Computed values

At the an optimally tuned hybrid (PBE-based, with a spin-orbit correction) level, K₂ZrSiO₅ (space group P6₃/mmc) shows a calculated smallest vertical gap minus fundamental gap at the optimally tuned hybrid level of 0.00 eV.
According to an optimally tuned hybrid (PBE-based, with a spin-orbit correction), LiRaF₃ (space group Pm-3m) has a calculated smallest vertical gap minus fundamental gap at the optimally tuned hybrid level of 0.00 eV.
According to an optimally tuned hybrid (PBE-based, with a spin-orbit correction), Li2SrCa2O4 (space group R-3m) has a calculated smallest vertical gap minus fundamental gap at the optimally tuned hybrid level of 0.32 eV.
At the an optimally tuned hybrid (PBE-based, with a spin-orbit correction) level, K₂GeBr₆ (space group Fm-3m) shows a calculated smallest vertical gap minus fundamental gap at the optimally tuned hybrid level of 0.00 eV.
According to an optimally tuned hybrid (PBE-based, with a spin-orbit correction), CuSbS₂ (space group Pnma) has a calculated smallest vertical gap minus fundamental gap at the optimally tuned hybrid level of 0.06 eV.
According to an optimally tuned hybrid (PBE-based, with a spin-orbit correction), CaGaSiN₃ (space group Cc) has a calculated smallest vertical gap minus fundamental gap at the optimally tuned hybrid level of 0.12 eV.
At the an optimally tuned hybrid (PBE-based) level, MgAlSiN₃ (space group P2₁) shows a calculated smallest vertical gap minus fundamental gap at the optimally tuned hybrid level of 0.26 eV, a tuned short-range exact-exchange mixing parameter of 29.0 % and a second central moment of the Wannier function used in the tuning procedure of 1.36 Å².
At the an optimally tuned hybrid (PBE-based, with a spin-orbit correction) level, K₂Sr₂NF₃ (space group R-3m) shows a calculated smallest vertical gap minus fundamental gap at the optimally tuned hybrid level of 0.11 eV.
According to an optimally tuned hybrid (PBE-based), Al₂Si₄O₁₁ (space group P1) has a calculated smallest vertical gap minus fundamental gap at the optimally tuned hybrid level of 0.00 eV, a tuned short-range exact-exchange mixing parameter of 39.5 % and a second central moment of the Wannier function used in the tuning procedure of 0.78 Å².
At the an optimally tuned hybrid (PBE-based, with a spin-orbit correction) level, HgGa₂Se₄ (space group I-42m) shows a calculated smallest vertical gap minus fundamental gap at the optimally tuned hybrid level of 0.00 eV.
At the an optimally tuned hybrid (PBE-based, with a spin-orbit correction) level, cubic SrTiO₃ shows a calculated smallest vertical gap minus fundamental gap at the optimally tuned hybrid level of 0.34 eV.
According to an optimally tuned hybrid (PBE-based, with a spin-orbit correction), HgIBr (space group Pmmn) has a calculated smallest vertical gap minus fundamental gap at the optimally tuned hybrid level of 0.00 eV.
At the an optimally tuned hybrid (PBE-based) level, Na2(N3)F (space group C2/m) shows a calculated smallest vertical gap minus fundamental gap at the optimally tuned hybrid level of 0.24 eV, a tuned short-range exact-exchange mixing parameter of 43.3 % and a second central moment of the Wannier function used in the tuning procedure of 2.47 Å².
At the an optimally tuned hybrid (PBE-based) level, MgSiF₆ (space group R-3) shows a calculated smallest vertical gap minus fundamental gap at the optimally tuned hybrid level of 0.00 eV, a tuned short-range exact-exchange mixing parameter of 48.1 % and a second central moment of the Wannier function used in the tuning procedure of 0.53 Å².
According to an optimally tuned hybrid (PBE-based, with a spin-orbit correction), Ba₂CdH₆ (space group I4/mmm) has a calculated smallest vertical gap minus fundamental gap at the optimally tuned hybrid level of 1.18 eV.
According to an optimally tuned hybrid (PBE-based, with a spin-orbit correction), ScTaO₄ (space group I-4m2) has a calculated smallest vertical gap minus fundamental gap at the optimally tuned hybrid level of 0.20 eV.
According to an optimally tuned hybrid (PBE-based, with a spin-orbit correction), SrPa2O6 (space group Immm) has a calculated smallest vertical gap minus fundamental gap at the optimally tuned hybrid level of 0.06 eV.
According to an optimally tuned hybrid (PBE-based, with a spin-orbit correction), ordered Cs₀.₅K₀.₅AuS₂ (space group P4/mnc) has a calculated smallest vertical gap minus fundamental gap at the optimally tuned hybrid level of 0.48 eV.
At the an optimally tuned hybrid (PBE-based, with a spin-orbit correction) level, stillwellite-type BaBPO₅ shows a calculated smallest vertical gap minus fundamental gap at the optimally tuned hybrid level of 0.00 eV.
At the an optimally tuned hybrid (PBE-based) level, (H₃O)₂NaAl₃F₁₂ (space group R-3m) shows a calculated smallest vertical gap minus fundamental gap at the optimally tuned hybrid level of 0.04 eV, a tuned short-range exact-exchange mixing parameter of 48.2 % and a second central moment of the Wannier function used in the tuning procedure of 0.56 Å².
According to an optimally tuned hybrid (PBE-based, with a spin-orbit correction), Ruddlesden-Popper Ba2PbO4 (space group I4/mmm) has a calculated smallest vertical gap minus fundamental gap at the optimally tuned hybrid level of 0.63 eV.
According to an optimally tuned hybrid (PBE-based, with a spin-orbit correction), InAl₂P₃ (space group P3m1) has a calculated smallest vertical gap minus fundamental gap at the optimally tuned hybrid level of 0.79 eV.
At the an optimally tuned hybrid (PBE-based, with a spin-orbit correction) level, PbSe (space group R-3) shows a calculated smallest vertical gap minus fundamental gap at the optimally tuned hybrid level of 0.09 eV.
According to an optimally tuned hybrid (PBE-based, with a spin-orbit correction), Rb₂Li₂GeO₄ (space group P-1) has a calculated smallest vertical gap minus fundamental gap at the optimally tuned hybrid level of 0.07 eV.